Relaxed structures from a DFT study of interstitial O near the interface of SiO2 on the polar faces of 4H-SiC (model 3)

They can include metastable forms and reference structures, such as a clean host or a free molecule. Learned potentials proposed many of the starting structures, and made any amorphous part.

A periodic cell (C91H8O63Si119), relaxed in r2SCAN:
281
Lattice="11.0972 0 0 -0.4268 11.089 0 -0.2774 0.1456 26.3739" pbc="T T T"
C 8.032 0.792 0.645
C 7.135 3.762 0.65
C 4.128 4.499 0.575
C 3.277 7.49 0.564
C 5.512 9.652 0.648
C 0.041 0.059 0.717
C 5.033 1.526 0.669
C 1.962 2.188 0.717
C 10.127 3.015 0.694
C 1.155 5.226 0.705
C 6.311 6.712 0.725
C 9.295 5.969 0.764
C 0.334 8.18 0.756
C 8.51 8.991 0.795
C 2.42 10.415 0.81
Si 9.771 1.267 1.244
Si 3.72 2.753 1.2
Si 2.867 5.742 1.229
Si 6.738 2.029 1.286
Si 0.726 3.501 1.294
Si 8.847 4.244 1.29
Si 5.854 4.982 1.271
Si -0.106 6.461 1.327
Si 8.026 7.208 1.309
Si 5.015 7.949 1.269
Si 2.03 8.665 1.341
Si 7.174 10.19 1.348
Si 4.192 10.888 1.257
Si 10.231 9.454 1.375
Si 1.629 0.548 1.589
C 3.726 2.759 3.129
C 2.888 5.734 3.138
C 9.725 1.278 3.171
C 6.726 2.023 3.178
C 0.744 3.498 3.187
C 8.85 4.237 3.183
C 5.865 4.979 3.157
C -0.102 6.465 3.21
C 8.009 7.221 3.195
C 5.012 7.952 3.161
C 2.039 8.674 3.226
C 7.164 10.169 3.221
C 4.169 10.891 3.177
C 10.177 9.435 3.252
C 1.616 0.544 3.38
Si 6.299 0.301 3.832
Si 8.437 2.511 3.815
Si 5.436 3.259 3.794
Si 2.46 3.997 3.777
Si 10.561 4.736 3.813
Si 7.577 5.478 3.81
Si 4.6 6.224 3.776
Si 1.608 6.952 3.82
Si 9.716 7.708 3.833
Si 6.721 8.438 3.825
Si 3.741 9.171 3.837
Si 3.344 1.05 3.862
Si 0.308 1.788 3.866
Si 0.767 9.888 3.921
Si 8.878 10.657 3.852
C 6.296 0.297 5.729
C 0.313 1.771 5.743
C 8.433 2.514 5.719
C 5.439 3.26 5.7
C 2.463 3.996 5.674
C 10.565 4.738 5.704
C 7.581 5.478 5.713
C 4.622 6.23 5.654
C 1.608 6.956 5.704
C 9.698 7.715 5.715
C 6.719 8.434 5.725
C 3.736 9.173 5.739
C 8.865 10.651 5.75
C 3.326 1.047 5.755
C 0.759 9.899 5.801
Si 2.932 5.735 6.247
Si 6.718 2.026 6.34
Si 0.75 3.492 6.305
Si 8.863 4.245 6.34
Si 5.867 4.989 6.329
Si -0.125 6.487 6.293
Si 1.608 0.551 6.392
Si 9.708 1.286 6.371
Si 3.736 2.779 6.351
Si 8.002 7.205 6.351
Si 5.014 7.938 6.354
Si 2.037 8.662 6.395
Si 10.139 9.417 6.398
Si 7.153 10.152 6.362
Si 4.166 10.894 6.374
C 2.944 5.739 8.078
C 6.712 2.023 8.227
C 3.722 2.78 8.245
C 0.748 3.493 8.194
C 8.868 4.25 8.233
C 5.857 4.99 8.226
C -0.131 6.49 8.16
C 8.011 7.204 8.244
C 1.598 0.557 8.293
C 9.714 1.284 8.254
C 5.004 7.932 8.253
C 2.027 8.66 8.299
C 10.143 9.411 8.299
C 7.151 10.143 8.253
C 4.152 10.891 8.261
Si 1.198 5.254 8.498
Si 7.147 3.76 8.834
Si 10.983 0.053 8.93
Si 8.002 0.786 8.86
Si 4.991 1.541 8.871
Si 2.028 2.295 8.914
Si 10.147 3.012 8.87
Si 4.128 4.51 8.869
Si 9.305 5.981 8.871
Si 6.303 6.716 8.868
Si 3.296 7.407 8.915
Si 0.322 8.165 8.943
Si 8.438 8.916 8.919
Si 5.436 9.655 8.884
Si 2.447 10.395 8.919
O 1.549 5.543 10.012
C 7.992 0.777 10.736
C 7.15 3.766 10.703
C 10.971 0.061 10.848
C 4.976 1.543 10.759
C 2.019 2.302 10.84
C 10.149 3 10.764
C 4.109 4.513 10.802
C 9.323 5.994 10.779
C 6.309 6.72 10.754
C 8.443 8.91 10.839
C 5.43 9.653 10.774
C 2.438 10.401 10.819
C 3.296 7.414 10.868
C 0.321 8.183 10.892
Si 6.708 2.031 11.285
Si 8.875 4.257 11.323
Si 5.855 4.994 11.32
C 1.144 5.248 11.319
Si 9.658 1.295 11.435
Si 8.011 7.166 11.45
Si 5.016 7.923 11.412
Si 7.143 10.145 11.392
Si 4.156 10.895 11.396
Si 1.591 0.558 11.453
Si 3.74 2.793 11.48
Si 0.71 3.467 11.547
Si 2.041 8.682 11.51
Si 10.136 9.434 11.531
Si 2.909 5.718 11.684
Si -0.157 6.523 11.652
C 6.705 2.012 13.095
C 5.846 4.998 13.14
C 8.903 4.269 13.151
C 1.591 0.591 13.342
C 5.026 7.896 13.293
C 7.13 10.128 13.268
C 4.177 10.893 13.282
C 9.604 1.313 13.369
C 0.69 3.5 13.416
C 8.011 7.127 13.391
C 3.777 2.789 13.476
C -0.11 6.525 13.548
C 2.071 8.722 13.455
C 10.136 9.472 13.507
C 2.907 5.697 13.634
Si 6.31 0.349 13.775
Si 3.347 1.028 13.936
Si 0.222 1.779 13.915
Si 8.271 2.664 13.87
Si 5.638 3.309 13.903
Si 7.526 5.274 13.9
Si 6.729 8.379 13.868
Si 10.49 4.76 13.97
Si 4.672 6.162 13.954
Si 3.846 9.173 13.982
Si 8.762 10.68 14.013
Si 2.388 3.909 14.142
Si 1.641 7.022 14.138
Si 9.666 7.722 14.117
Si 0.795 9.995 14.088
C 7.155 3.732 15.121
O 6.424 0.579 15.392
O 0.076 1.796 15.53
O 5.031 5.984 15.543
O 6.699 8.318 15.497
O 3.405 0.844 15.561
O 10.169 4.782 15.594
H 9.569 7.754 15.597
O 4.21 9.164 15.618
O 8.437 10.711 15.647
O 1.006 10.234 15.735
O 2.04 3.587 15.765
O 1.731 7.281 15.766
H 7.165 3.727 16.206
Si 5.536 8.793 16.523
Si 7.089 11.142 16.462
Si 2.399 0.143 16.618
Si 0.993 2.594 16.593
Si 4.767 6.092 17.123
Si 10.519 4.845 17.167
Si 1.876 6.74 17.281
O 6.276 10.005 17.306
O 1.701 1.397 17.401
O 3.216 5.875 17.45
O 7.886 1.25 17.464
O 0.634 5.802 17.539
O -0.021 3.379 17.582
O 5.207 7.596 17.561
O 2.743 10.493 17.818
O 5.558 4.926 17.887
O 9.335 5.488 18.068
O 1.855 7.796 18.503
Si 7.6 1.676 18.974
O 7.053 3.192 19.065
Si 5.741 4.114 19.267
O 10.504 7.652 19.443
Si 2.593 10.518 19.431
Si 9.631 6.269 19.482
O 4.476 3.175 19.64
O 6.53 0.681 19.695
O 9.003 1.597 19.781
Si 0.905 8.217 19.756
O 1.161 9.828 19.84
O 3.839 9.604 19.934
O 8.178 6.661 20.047
O 3.084 0.928 20.06
O 5.988 5.197 20.441
O 10.444 5.179 20.384
O 5.883 7.86 20.529
Si 3.856 2.172 20.766
Si 6.777 6.551 20.834
Si 4.778 8.922 21.057
O 1.322 7.643 21.221
Si 6.283 0.591 21.309
Si 9.056 1.688 21.387
O 5.034 1.539 21.685
O 2.922 3.039 21.752
O 9.398 3.191 21.83
Si 10.36 4.483 21.839
O 5.582 10.15 21.766
O 10.143 0.665 21.992
O 7.614 1.218 21.987
O 2.762 5.691 22.086
O 3.808 8.109 22.053
Si 2.455 7.269 22.313
O 7.125 6.426 22.412
O 0.689 4.1 22.465
Si 2.291 4.238 22.624
O 9.662 5.564 22.796
O 8.743 9.638 23.235
Si 9.51 11.056 23.427
Si 8.28 6.011 23.452
O 2.008 7.593 23.872
O -0.117 11.008 24.092
O 2.717 4.182 24.201
O 8.697 7.292 24.327
O 9.043 0.836 24.448
Si 8.066 8.749 24.407
O 7.79 4.915 24.502
O 6.459 8.616 24.501
O 7.15 2.431 24.636
O 5.293 4.142 24.577
O 5.971 11.104 24.636
O 4.086 6.41 24.733
O 3.968 9.114 24.663
Si 3.177 7.735 25.04
Si 3.93 4.827 25.085
Si 7.601 0.993 25.166
Si 6.766 3.876 25.175
Si 5.394 9.678 25.167
Si 0.83 0.393 25.536
O 1.367 1.968 25.67
O 8.534 9.466 25.771
O 1.756 10.554 25.759
H 4.768 1.649 25.944
H 9.876 3.181 25.969
H 0.825 5.366 25.979
H 6.049 6.856 26.004
H 0.056 8.342 26.032
H 9.05 6.126 26.05

A periodic cell (C91H8O63Si119), relaxed in r2SCAN:
281
Lattice="11.0972 0 0 -0.4268 11.089 0 -0.2774 0.1456 26.3739" pbc="T T T"
C 4.127 4.514 0.593
C 3.276 7.502 0.576
C 0.04 0.071 0.732
C 8.034 0.807 0.656
C 5.031 1.546 0.684
C 1.961 2.204 0.736
C 10.132 3.032 0.715
C 7.139 3.783 0.666
C 1.158 5.24 0.73
C 6.315 6.726 0.746
C 5.51 9.663 0.66
C 9.301 5.985 0.78
C 0.335 8.191 0.775
C 8.511 9 0.804
C 2.417 10.429 0.825
Si 3.718 2.772 1.222
Si 9.774 1.282 1.258
Si 6.74 2.046 1.296
Si 0.729 3.518 1.322
Si 8.852 4.261 1.31
Si 5.853 5 1.292
Si 2.869 5.757 1.252
Si 8.033 7.221 1.329
Si 5.015 7.958 1.285
Si 4.191 10.904 1.264
Si -0.101 6.475 1.354
Si 2.031 8.676 1.358
Si 10.231 9.464 1.388
Si 7.176 10.203 1.352
Si 1.627 0.564 1.602
C 9.732 1.296 3.184
C 6.729 2.041 3.186
C 3.724 2.782 3.153
C 0.75 3.519 3.217
C 8.857 4.256 3.206
C 5.861 4.999 3.184
C 2.888 5.749 3.167
C -0.093 6.478 3.239
C 8.021 7.233 3.216
C 5.013 7.959 3.183
C 2.041 8.684 3.245
C 7.168 10.183 3.223
C 4.172 10.909 3.18
C 10.178 9.443 3.265
C 1.617 0.565 3.391
Si 6.304 0.318 3.833
Si 8.442 2.528 3.825
Si 5.439 3.275 3.81
Si 2.461 4.022 3.82
Si 7.578 5.493 3.828
Si 4.585 6.234 3.821
Si 6.73 8.451 3.829
Si 3.746 9.19 3.841
Si 3.346 1.068 3.87
Si 0.313 1.813 3.89
Si 10.568 4.755 3.851
Si 1.614 6.962 3.861
Si 9.73 7.713 3.867
Si 0.767 9.908 3.924
Si 8.883 10.672 3.855
C 6.306 0.314 5.727
C 8.439 2.53 5.725
C 5.443 3.275 5.713
C 2.464 4.023 5.731
C 10.574 4.758 5.748
C 7.577 5.492 5.729
C 4.589 6.237 5.723
C 6.734 8.448 5.72
C 3.745 9.196 5.734
C 8.876 10.666 5.747
C 3.331 1.066 5.758
C 0.322 1.81 5.769
C 1.616 6.971 5.757
C 9.727 7.71 5.762
C 0.759 9.927 5.792
Si 6.726 2.041 6.342
Si 5.863 5.001 6.349
Si 5.029 7.964 6.345
Si 1.61 0.576 6.388
Si 9.717 1.302 6.371
Si 3.742 2.792 6.365
Si 0.758 3.531 6.38
Si 8.865 4.26 6.353
Si 2.89 5.744 6.38
Si -0.088 6.48 6.389
Si 8.013 7.218 6.359
Si 2.04 8.702 6.381
Si 10.148 9.433 6.399
Si 7.166 10.169 6.352
Si 4.175 10.915 6.368
C 9.721 1.295 8.247
C 6.723 2.038 8.226
C 8.872 4.263 8.237
C 5.854 5.001 8.243
C 8.018 7.216 8.244
C 5.033 7.969 8.223
C 7.173 10.162 8.238
C 1.6 0.578 8.281
C 3.729 2.79 8.251
C 0.761 3.526 8.269
C 2.884 5.752 8.294
C -0.08 6.484 8.287
C 2.032 8.718 8.256
C 10.153 9.432 8.291
C 4.167 10.915 8.251
Si 7.155 3.771 8.838
Si 10.991 0.07 8.923
Si 8.015 0.801 8.853
Si 5.006 1.555 8.866
Si 2.034 2.297 8.92
Si 10.144 3.013 8.874
Si 4.141 4.5 8.907
Si 1.182 5.237 8.935
Si 9.304 5.993 8.883
Si 6.308 6.732 8.86
Si 3.323 7.505 8.854
Si 0.345 8.213 8.935
Si 8.452 8.929 8.91
Si 5.465 9.692 8.863
Si 2.455 10.441 8.902
C 8.011 0.792 10.724
C 7.151 3.775 10.701
C 6.312 6.728 10.741
C 3.41 7.813 10.703
C 5.504 9.73 10.746
C 10.979 0.069 10.838
C 5.007 1.537 10.751
C 2.025 2.303 10.838
C 10.116 2.976 10.756
C 4.134 4.436 10.808
C 1.117 5.154 10.835
C 9.326 5.992 10.768
C 8.466 8.911 10.827
C 2.441 10.518 10.796
C 0.377 8.215 10.857
Si 6.727 2.035 11.282
Si 8.872 4.255 11.316
Si 5.854 4.996 11.319
Si 9.656 1.288 11.426
Si 0.678 3.463 11.44
Si 8.028 7.162 11.437
Si 5.115 8.033 11.369
Si 7.187 10.173 11.382
Si 4.181 10.911 11.385
Si 1.587 0.594 11.45
Si 3.763 2.723 11.489
Si -0.066 6.476 11.473
Si 2.055 8.839 11.478
Si 10.162 9.433 11.511
Si 2.75 5.306 11.691
O 2.974 6.874 11.666
C 6.711 1.993 13.09
C 8.899 4.251 13.14
C 5.843 4.972 13.13
C 5.02 7.873 13.246
C 1.591 0.573 13.339
C 9.594 1.283 13.347
C 0.688 3.473 13.336
C 7.138 10.106 13.256
C 4.19 10.87 13.273
C -0.065 6.472 13.383
C 8.02 7.105 13.365
C 2.083 8.72 13.429
C 3.783 2.733 13.483
C 10.15 9.448 13.476
C 2.827 5.514 13.634
Si 6.322 0.327 13.768
Si 6.731 8.347 13.846
Si 3.351 0.985 13.941
Si 0.208 1.757 13.872
Si 8.276 2.646 13.862
Si 5.639 3.283 13.901
Si 10.51 4.744 13.903
Si 7.525 5.259 13.888
Si 4.616 6.114 13.875
Si 1.645 6.964 14.046
Si 9.712 7.672 14.016
Si 3.852 9.149 13.957
Si 8.77 10.647 14.001
Si 0.801 9.968 14.078
Si 2.36 3.807 14.173
C 7.158 3.718 15.114
O 6.442 0.557 15.384
O 0.017 1.78 15.484
O 10.225 4.815 15.536
O 4.939 5.984 15.48
H 9.698 7.639 15.499
O 6.705 8.276 15.472
O 3.386 0.804 15.567
O 4.218 9.13 15.595
O 8.45 10.671 15.636
O 1.7 7.205 15.688
O 0.99 10.189 15.728
O 2.003 3.482 15.777
H 7.168 3.714 16.2
Si 5.544 8.754 16.498
Si 7.104 11.106 16.453
Si 2.373 0.101 16.615
Si 0.921 2.528 16.588
Si 10.515 4.837 17.125
Si 4.741 6.064 17.071
Si 1.856 6.721 17.225
O 6.286 9.965 17.285
O 1.612 1.322 17.393
O 3.198 5.87 17.433
O 7.91 1.206 17.461
O -0.094 3.347 17.545
O 0.647 5.753 17.54
O 5.221 7.55 17.529
O 5.528 4.877 17.812
O 2.746 10.485 17.815
O 9.334 5.498 18.021
O 1.823 7.812 18.419
Si 7.609 1.665 18.959
O 7.043 3.177 19.013
Si 5.731 4.1 19.211
Si 9.632 6.258 19.448
O 10.512 7.637 19.427
Si 2.597 10.511 19.428
O 4.472 3.164 19.621
O 6.541 0.673 19.688
Si 0.918 8.199 19.718
O 9.004 1.612 19.781
O 1.171 9.81 19.833
O 3.848 9.603 19.93
O 8.181 6.659 20.016
O 3.079 0.924 20.054
O 5.983 5.203 20.364
O 10.429 5.16 20.354
O 5.893 7.861 20.518
Si 3.856 2.169 20.756
Si 6.779 6.541 20.798
Si 4.792 8.923 21.051
O 1.365 7.609 21.17
Si 6.29 0.593 21.301
Si 9.058 1.695 21.388
O 5.035 1.535 21.671
O 2.929 3.038 21.749
O 9.412 3.192 21.839
Si 10.366 4.49 21.823
O 5.596 10.152 21.76
O 10.138 0.666 21.996
O 7.613 1.231 21.984
O 2.802 5.689 22.092
O 3.826 8.116 22.055
Si 2.476 7.267 22.298
O 0.703 4.128 22.446
O 7.119 6.384 22.378
Si 2.306 4.243 22.622
O 9.666 5.575 22.775
O 8.742 9.648 23.246
Si 8.276 6.005 23.431
Si 9.507 11.067 23.436
O 2.016 7.6 23.855
O -0.121 11.029 24.104
O 2.722 4.185 24.204
O 8.678 7.292 24.303
Si 8.062 8.752 24.411
O 9.036 0.847 24.454
O 7.8 4.915 24.497
O 6.455 8.627 24.512
O 5.297 4.161 24.596
O 7.141 2.443 24.653
O 4.081 6.42 24.747
O 3.963 9.125 24.673
O 5.967 11.115 24.651
Si 3.171 7.745 25.041
Si 3.927 4.837 25.099
Si 7.597 1.006 25.177
Si 6.771 3.893 25.188
Si 5.389 9.687 25.178
Si 0.827 0.408 25.55
O 1.366 1.984 25.689
O 8.544 9.455 25.778
O 1.75 10.564 25.774
H 4.761 1.677 25.958
H 9.888 3.205 25.99
H 0.827 5.381 26.005
H 6.057 6.869 26.024
H 9.061 6.143 26.065
H 0.057 8.345 26.051

A periodic cell (C91H8O63Si119), relaxed in r2SCAN:
281
Lattice="11.0972 0 0 -0.4268 11.089 0 -0.2774 0.1456 26.3739" pbc="T T T"
C 4.116 4.486 0.592
C 3.266 7.473 0.579
C 0.029 0.039 0.73
C 8.023 0.775 0.658
C 5.024 1.51 0.677
C 1.951 2.17 0.729
C 10.117 2.998 0.707
C 7.126 3.753 0.664
C 1.146 5.209 0.728
C 6.305 6.697 0.748
C 5.503 9.632 0.663
C 9.289 5.954 0.781
C 0.325 8.16 0.777
C 8.501 8.972 0.808
C 2.408 10.397 0.824
Si 3.71 2.736 1.21
Si 9.762 1.249 1.256
Si 6.729 2.015 1.294
Si 0.714 3.483 1.309
Si 8.839 4.229 1.307
Si 5.842 4.97 1.293
Si 2.858 5.726 1.253
Si 8.021 7.192 1.331
Si 5.005 7.929 1.287
Si 4.183 10.87 1.265
Si -0.112 6.443 1.355
Si 2.021 8.645 1.36
Si 10.222 9.433 1.392
Si 7.165 10.172 1.358
Si 1.617 0.53 1.6
C 3.717 2.738 3.139
C 9.717 1.259 3.182
C 6.718 2.008 3.186
C 0.731 3.478 3.201
C 8.845 4.223 3.203
C 5.85 4.967 3.184
C 2.876 5.711 3.169
C -0.104 6.445 3.24
C 8.008 7.203 3.219
C 5.003 7.928 3.186
C 2.034 8.652 3.247
C 7.157 10.149 3.231
C 4.164 10.871 3.181
C 10.17 9.409 3.27
C 1.605 0.525 3.389
Si 6.294 0.285 3.838
Si 8.431 2.495 3.824
Si 5.427 3.241 3.805
Si 2.445 3.966 3.793
Si 10.557 4.72 3.845
Si 7.568 5.462 3.828
Si 4.578 6.204 3.82
Si 6.716 8.418 3.841
Si 3.737 9.155 3.848
Si 3.337 1.025 3.864
Si 0.299 1.771 3.882
Si 1.603 6.933 3.858
Si 9.717 7.681 3.87
Si 0.76 9.869 3.932
Si 8.873 10.636 3.86
C 6.298 0.283 5.735
C 3.322 1.011 5.749
C 8.43 2.499 5.726
C 5.431 3.241 5.71
C 2.442 3.938 5.686
C 10.566 4.724 5.741
C 7.567 5.463 5.726
C 4.578 6.21 5.725
C 6.715 8.417 5.737
C 3.738 9.163 5.745
C 0.304 1.756 5.759
C 1.611 6.94 5.758
C 9.712 7.678 5.763
C 0.757 9.879 5.808
C 8.866 10.628 5.753
Si 6.718 2.013 6.346
Si 3.734 2.729 6.349
Si 5.853 4.973 6.344
Si 2.869 5.657 6.291
Si 1.6 0.534 6.389
Si 9.702 1.264 6.375
Si 0.734 3.474 6.361
Si 8.855 4.232 6.35
Si -0.098 6.451 6.381
Si 7.998 7.188 6.368
Si 5.006 7.938 6.374
Si 2.05 8.662 6.409
Si 10.141 9.396 6.41
Si 7.157 10.139 6.366
Si 4.172 10.879 6.381
C 2.77 5.309 8.107
C 6.722 2.017 8.232
C 3.739 2.648 8.228
C 0.687 3.421 8.245
C 8.859 4.245 8.233
C 5.83 4.984 8.231
C 1.583 0.556 8.285
C 9.7 1.256 8.252
C -0.08 6.466 8.273
C 7.999 7.197 8.255
C 5.057 8.013 8.263
C 2.036 8.749 8.302
C 10.153 9.401 8.305
C 7.186 10.156 8.255
C 4.177 10.874 8.27
Si 7.143 3.76 8.835
Si 8.013 0.787 8.867
Si 5.019 1.497 8.876
Si 2.021 2.262 8.91
Si 10.107 2.967 8.872
Si 4.156 4.33 8.851
Si 1.086 5.112 8.869
Si 9.294 5.982 8.881
Si 6.281 6.722 8.887
Si 8.449 8.912 8.927
Si 5.503 9.702 8.895
Si 2.444 10.465 8.925
Si 10.553 11.137 8.933
Si 0.353 8.193 8.965
O 3.119 6.295 9.05
Si 3.415 7.846 9.105
C 8.012 0.796 10.742
C 7.16 3.777 10.699
C -0.113 0.082 10.847
C 5.001 1.555 10.761
C 2.039 2.313 10.822
C 10.146 3.01 10.753
C 4.143 4.49 10.751
C 1.177 5.257 10.772
C 9.319 6.004 10.767
C 6.305 6.745 10.766
C 8.461 8.923 10.844
C 5.473 9.698 10.787
C 2.453 10.464 10.826
C 0.357 8.236 10.886
C 3.342 7.627 10.979
Si 6.726 2.045 11.292
Si 8.88 4.266 11.312
Si 5.862 5.005 11.303
Si 9.672 1.316 11.438
Si 0.743 3.544 11.41
Si 2.89 5.78 11.389
Si 8.024 7.178 11.448
Si 7.176 10.172 11.409
Si 4.18 10.924 11.411
Si 1.6 0.598 11.454
Si 3.757 2.801 11.471
Si -0.074 6.497 11.457
Si 5.067 7.991 11.474
Si 10.155 9.457 11.529
Si 2.045 8.786 11.576
C 6.72 2.026 13.103
C 8.907 4.284 13.134
C 5.853 5.015 13.123
C 1.605 0.625 13.338
C 0.712 3.554 13.289
C 5.061 7.925 13.331
C 7.154 10.142 13.285
C 4.197 10.915 13.295
C 9.62 1.332 13.365
C 2.872 5.723 13.402
C -0.051 6.515 13.381
C 8.037 7.138 13.379
C 3.792 2.812 13.453
C 2.075 8.782 13.492
C 10.159 9.492 13.496
Si 6.331 0.364 13.79
Si 3.362 1.059 13.931
Si 0.245 1.836 13.853
Si 8.287 2.686 13.869
Si 5.648 3.332 13.895
Si 10.517 4.792 13.886
Si 7.536 5.294 13.883
Si 4.633 6.171 13.87
Si 6.766 8.386 13.891
Si 2.394 3.965 14.029
Si 1.662 7.028 14.039
Si 9.729 7.709 14.024
Si 3.866 9.2 14.009
Si 8.787 10.696 14.019
Si 0.799 10.039 14.109
C 7.164 3.763 15.114
O 6.449 0.58 15.407
O 0.103 1.913 15.467
O 10.208 4.861 15.518
O 4.838 5.957 15.485
H 9.726 7.669 15.507
O 6.743 8.289 15.518
O 3.424 0.872 15.555
O 4.246 9.183 15.639
O 2.054 3.695 15.671
O 1.793 7.206 15.68
O 8.467 10.717 15.656
O 0.985 10.306 15.753
H 7.17 3.763 16.2
Si 1.027 2.703 16.526
Si 5.57 8.772 16.53
Si 7.115 11.134 16.473
Si 2.394 0.218 16.618
Si 10.507 4.92 17.104
Si 4.709 6.064 17.084
Si 1.868 6.779 17.239
O 6.312 9.985 17.314
O 1.725 1.514 17.355
O 7.907 1.243 17.474
O 0.008 3.473 17.52
O 0.577 5.916 17.507
O 3.178 5.893 17.519
O 5.222 7.546 17.526
O 5.512 4.872 17.801
O 2.715 10.565 17.827
O 9.311 5.52 18.024
O 1.829 7.883 18.421
Si 7.604 1.692 18.974
O 7.045 3.206 19.037
Si 5.723 4.119 19.214
Si 9.622 6.284 19.45
O 10.506 7.662 19.437
Si 2.582 10.545 19.44
O 4.468 3.183 19.63
O 6.532 0.702 19.697
Si 0.91 8.233 19.723
O 9.002 1.621 19.79
O 3.837 9.627 19.92
O 1.158 9.844 19.855
O 8.174 6.686 20.024
O 3.07 0.948 20.083
O 10.415 5.175 20.349
O 5.964 5.24 20.351
O 5.886 7.893 20.52
Si 3.853 2.194 20.769
Si 6.767 6.568 20.798
Si 4.778 8.95 21.047
O 1.361 7.624 21.168
Si 6.282 0.617 21.31
Si 9.06 1.694 21.397
O 5.036 1.569 21.685
O 2.921 3.058 21.757
O 9.426 3.188 21.844
Si 10.357 4.503 21.816
O 5.577 10.177 21.763
O 10.128 0.65 22
O 7.611 1.241 21.994
O 2.807 5.705 22.09
O 3.814 8.14 22.051
Si 2.472 7.28 22.295
O 0.696 4.161 22.442
O 7.099 6.394 22.379
Si 2.297 4.264 22.623
O 9.64 5.576 22.767
O 8.728 9.625 23.247
Si 8.252 5.995 23.429
Si 9.495 11.043 23.436
O 2.011 7.591 23.856
O -0.132 10.993 24.103
O 2.701 4.192 24.207
O 8.661 7.269 24.318
Si 8.049 8.732 24.415
O 9.029 0.821 24.458
O 7.774 4.895 24.484
O 6.442 8.605 24.51
O 5.278 4.13 24.595
O 7.134 2.418 24.655
O 3.951 9.108 24.68
O 5.957 11.092 24.653
O 4.08 6.405 24.751
Si 3.163 7.726 25.044
Si 3.917 4.821 25.1
Si 7.589 0.98 25.179
Si 6.756 3.868 25.184
Si 5.38 9.664 25.181
Si 0.817 0.373 25.548
O 1.357 1.948 25.683
O 8.527 9.435 25.783
O 1.741 10.53 25.773
H 4.759 1.634 25.952
H 9.864 3.167 25.982
H 0.817 5.355 26.003
H 6.047 6.842 26.026
H 9.048 6.116 26.067
H 0.047 8.315 26.053
